At the transition-state theory on rev-vdW-DF2//r2SCAN+rVV10 level, the reaction [C5H13O2Si]* + Ru(tmm)(CO)3 → [C5H13O2Si]Ru(tmm)(CO)2* + CO (Ru(tmm)(CO)3 = tricarbonyl(trimethylenemethane)ruthenium) at a full inhibitor layer of trimethoxy(propyl)silane (bound by Si(nPr)(OMe)3 → SiC5H13O2* + CH2O* + ½ H2; 2.0 per nm²) on clean (110) facet of Mo (lateral cell area 1.54 nm², under 10 Pa of gas) (remark: not checked against measurements; from a constrained structure, not a true saddle; with estimated vibrations) shows a log10 of the rate constant of the reaction from the adsorbed state in s⁻¹ (250 °C) of -7.7.
According to transition-state theory on rev-vdW-DF2//r2SCAN+rVV10, the reaction [C2H3O2]* + Hf(NMe2)4 → NMe2* + [C2H3O2]Hf(NMe2)3 (Hf(NMe2)4 = tetrakis(dimethylamido)hafnium) at a full inhibitor layer of acetic acid (bound by AcOH + OH* → C2H3O2* + H2O; 3.4 per nm²), less one molecule per cell, on a-SiO2 with a surface OH coverage of 4.1 per nm² (lateral cell area 1.45 nm², under 10 Pa of gas) (remark: not checked against measurements; an unconfirmed saddle; one patch of a glass that a learned potential made; the slab has a lower form; with estimated vibrations) has a log10 of the rate constant of the reaction from the adsorbed state in s⁻¹ (250 °C) of 8.9.
According to transition-state theory on rev-vdW-DF2//r2SCAN+rVV10, the reaction AlMe2(OiPr) → AlC4H10O* + CH3* (AlMe2(OiPr) = isopropoxodimethylaluminium) on clean (110) facet of W (lateral cell area 1.13 nm², under 10 Pa of gas) (remark: this method missed its lab check on sticking probabilities; an unconfirmed saddle; with estimated vibrations) has a log10 of the rate constant of the reaction from the adsorbed state in s⁻¹ (250 °C) of 12.9, a log10 of the reverse rate constant in s⁻¹ (250 °C) of 8.7 and a log10 of the forward rate per site in s⁻¹, ignoring the reverse reaction (250 °C) of 4.3.
At the transition-state theory on ωB97M-V//r2SCAN+rVV10 level, the reaction [C2H3O2]* + HfCp2Me2 → Me* + [C2H3O2]Hf(C5H5)2Me (HfCp2Me2 = bis(cyclopentadienyl)dimethylhafnium) at a full inhibitor layer of acetic acid (bound by AcOH + NH2* → C2H3O2* + NH3; 4.3 per nm²), less one molecule per cell, on amorphous Si3N4 with 4.3 NH2 and 4.3 NH per nm² (1.16 nm² cell, gas at 10 Pa) (remark: not checked against measurements; its edge-sharing tetrahedra may be unusually reactive; one patch of a glass that a learned potential made; the slab has a lower form; with estimated vibrations) shows a log10 of the rate constant of the reaction from the adsorbed state in s⁻¹ (250 °C) of -11.3.
At the transition-state theory on optB88-vdW//r2SCAN+rVV10 level, the reaction O-H* + HfCl4 → O-HfCl3* + HCl at a full inhibitor layer of butanal (bound by butanal + H* → C4H9O*; 3.0 per nm²) on hydroxylated monoclinic ZrO2(-111), with 4.5 bridging OH per nm² (1.33 nm² cell, gas at 10 Pa) (remark: not checked against measurements; a lower path may exist; from a constrained structure, not a true saddle; the top may be a constrained point on the way into the layer; with estimated vibrations) shows a log10 of the rate constant of the reaction from the adsorbed state in s⁻¹ (250 °C) of 0.5.
At the transition-state theory on HSE06-D3(BJ)//r2SCAN+rVV10 level, the reaction O-H* + Hf(MeCp)2Me2 → O-Hf(MeCp)Me2* + MeCpH (Hf(MeCp)2Me2 = dimethylbis(methylcyclopentadienyl)hafnium) at a full inhibitor layer of bis(dimethylamino)dimethylsilane (bound by SiMe2(NMe2)2 + H* → SiC4H12N* + C2H7N; 1.7 per nm²), less one molecule per cell, on a-HfO2 with a surface OH coverage of 6.7 per nm² (lateral cell area 1.19 nm², under 10 Pa of gas) (remark: not checked against measurements; an unconfirmed saddle; one patch of a glass that a learned potential made; with estimated vibrations) shows a log10 of the rate constant of the reaction from the adsorbed state in s⁻¹ (250 °C) of -12.1.
At the transition-state theory on optB88-vdW//r2SCAN+rVV10 level, the reaction O-H* + HfCp(OMe)3 → O-Hf(OMe)3* + CpH (HfCp(OMe)3 = (cyclopentadienyl)trimethoxohafnium) on amorphous Al2O3 with 7.2 OH per nm² (1.11 nm² cell, gas at 10 Pa) (remark: r2SCAN+rVV10 missed its lab check on sticking probabilities; a higher saddle may lie on the way; a lower path may exist; crowded by its periodic images; one patch of a glass that a learned potential made; other bonds change too; the slab has a lower form; with estimated vibrations) shows a log10 of the rate constant of the reaction from the adsorbed state in s⁻¹ (250 °C) of 3.4.
According to transition-state theory on optB88-vdW//r2SCAN+rVV10, the reaction Si-H* + MoCl5 → Si-Cl* + MoHCl4 at a full inhibitor layer of butylphosphonic acid (bound by BuPO3H2 + H* → PC4H10O3* + H2; 5.1 per nm²), less one molecule per cell, on Si(100)-(2×1) with two H per dimer, one on each dimer atom (lateral cell area 1.18 nm², under 10 Pa of gas) (remark: not checked against measurements; a structure isn't fully relaxed; from a constrained structure, not a true saddle; with estimated vibrations) has a log10 of the rate constant of the reaction from the adsorbed state in s⁻¹ (400 °C) of -4.9.
According to transition-state theory on optB88-vdW//r2SCAN+rVV10, the reaction O-[C5H13O2Si]* + Hf(NMe2)4 → O-Hf(NMe2)3* + [C5H13O2Si]NMe2 (Hf(NMe2)4 = tetrakis(dimethylamido)hafnium) at a full inhibitor layer of trimethoxy(propyl)silane (bound by Si(nPr)(OMe)3 + H* → SiC5H13O2* + CH4O; 1.6 per nm²) on a-Ta2O5 with a surface OH coverage of 4.7 per nm² (lateral cell area 1.27 nm², under 10 Pa of gas) (remark: not checked against measurements; an unconfirmed saddle; one patch of a glass that a learned potential made; the slab has a lower form; with estimated vibrations) has a log10 of the rate constant of the reaction from the adsorbed state in s⁻¹ (250 °C) of -11.1.
According to transition-state theory on optB88-vdW//r2SCAN+rVV10, the reaction Ru(PhEt)(Et-chd) → Ru(PhEt)* + Et-chd* (Ru(PhEt)(Et-chd) = (1-ethyl-1,4-cyclohexadiene)(ethylbenzene)ruthenium) at a full inhibitor layer of aniline (bound by aniline → C6H6N* + ½ H2; 4.5 per nm²), less one molecule per cell, on clean TiN (100) facet (lateral cell area 1.78 nm², under 10 Pa of gas) (remark: not checked against measurements; a higher saddle may lie on the way; from a constrained structure, not a true saddle; its electronic state is in doubt; with estimated vibrations) has a log10 of the rate constant of the reaction from the adsorbed state in s⁻¹ (250 °C) of -10.4.
According to transition-state theory on HSE06-D3(BJ)//r2SCAN+rVV10, the reaction Hf(NMe2)4 → HfC8H24N4(H)* (in which the surface's O-H bond parts, with what it took from the surface in brackets; Hf(NMe2)4 = tetrakis(dimethylamido)hafnium) on amorphous Si2N2O with surface coverages of 1.7 nm⁻² for NH2, 3.4 nm⁻² for OH and 3.4 nm⁻² for NH (lateral cell area 1.18 nm², under 10 Pa of gas) (remark: r2SCAN+rVV10 missed its lab check on sticking probabilities; crowded by its periodic images; from a constrained structure, not a true saddle; its edge-sharing tetrahedra may be unusually reactive; one patch of a glass that a learned potential made; the adsorbed molecule has a nearly broken bond; the slab has a lower form; with estimated vibrations) has a log10 of the rate constant of the reaction from the adsorbed state in s⁻¹ (250 °C) of 11.0.
At the transition-state theory on optB88-vdW//r2SCAN+rVV10 level, the reaction [C6H13S]* + Ru(EtCp)2 → EtCp* + [C6H13S]Ru(EtCp) (Ru(EtCp)2 = bis(ethylcyclopentadienyl)ruthenium) at a full inhibitor layer of hexanethiol (bound by HexSH → C6H13S* + ½ H2; 5.7 per nm²), less one molecule per cell, on clean (0001) facet of Ru (lateral cell area 1.57 nm², under 10 Pa of gas) (remark: not checked against measurements; an inhibitor lifts off the surface, over an unknown barrier; from a constrained structure, not a true saddle; includes a rearrangement of the surface; the top may be a constrained point on the way into the layer; with estimated vibrations) shows a log10 of the rate constant of the reaction from the adsorbed state in s⁻¹ (250 °C) of -19.2.
At the transition-state theory on rev-vdW-DF2//r2SCAN+rVV10 level, the reaction O-H* + Ru(EtCp)2 → O-Ru(EtCp)* + EtCpH (Ru(EtCp)2 = bis(ethylcyclopentadienyl)ruthenium) at a full inhibitor layer of 3-hexyne (bound by hexyne + H* → C6H11*; 2.7 per nm²) on a-TiO2 with a surface OH coverage of 4.1 per nm² (lateral cell area 1.46 nm², under 10 Pa of gas) (remark: not checked against measurements; an unconfirmed saddle; one patch of a glass that a learned potential made; with estimated vibrations) shows a log10 of the rate constant of the reaction from the adsorbed state in s⁻¹ (250 °C) of -19.1.
At the transition-state theory on rev-vdW-DF2//r2SCAN+rVV10 level, the reaction O-[C3H9Si]* + Ru(EtCp)2 → O-Ru(EtCp)* + [C3H9Si]EtCp (Ru(EtCp)2 = bis(ethylcyclopentadienyl)ruthenium) at a full inhibitor layer of (dimethylamino)trimethylsilane (bound by SiMe3(NMe2) + H* → SiC3H9* + C2H7N; 2.7 per nm²), less one molecule per cell, on model native oxide of W: a-WO3, 4.1 OH nm⁻² (lateral cell area 1.46 nm², under 10 Pa of gas) (remark: not checked against measurements; from a constrained structure, not a true saddle; one patch of a glass that a learned potential made; with estimated vibrations) shows a log10 of the rate constant of the reaction from the adsorbed state in s⁻¹ (250 °C) of -41.2.